Simulation summary

Q: What does HSE06 hybrid DFT give for Zn$_{2}$Be$_{4}$S$_{3}$Se$_{3}$ [P3m1]?
A: The formation energy is -0.95 eV/atom.

Q: What does HSE06 hybrid DFT give for LuCoIrGe2 [I-4m2]?
A: The formation energy is -0.64 eV/atom.

Task: estimate the rVV10 result for NbWS$_{3}$Te [P3m1].
Answer: formation energy -0.78 eV/atom

Task: estimate the PET-OMAD-S (machine-learned potential) result for Al$_{2}$InScN$_{4}$ [R$\bar{3}$m].
Answer: formation energy -1.08 eV/atom

Q: What does DFT (PBEsol) give for Ta$_{2}$K$_{3}$PO$_{9}$ [P$\bar{3}$m1]?
A: The formation energy is -2.41 eV/atom.

Task: estimate the DFT-LDA result for CuRh$_{2}$Ta [Fm$\bar{3}$m].
Answer: formation energy -0.46 eV/atom

Q: What does PET-MAD-S 1.6 (machine-learned potential) give for SnPt$_{4}$Si$_{3}$S$_{4}$ [P1]?
A: The formation energy is -0.76 eV/atom.

Task: estimate the r2SCAN meta-GGA result for In$_{2}$YKCl$_{6}$ [R3].
Answer: formation energy -1.90 eV/atom

Task: estimate the PET-OMat-S (machine-learned potential) result for Al$_{2}$La$_{2}$SeS$_{3}$ [Pm].
Answer: formation energy -1.42 eV/atom

Task: estimate the vdW-DF3-opt1 result for Ba4ZnCd [Cmmm].
Answer: formation energy -0.21 eV/atom

Q: What does OFR2 give for Bi$_{2}$Cr$_{3}$ [R$\bar{3}$m]?
A: The formation energy is 0.45 eV/atom.

Task: estimate the r2SCAN meta-GGA result for CdMgSe$_{2}$ [Pmc2$_{1}$].
Answer: formation energy -1.11 eV/atom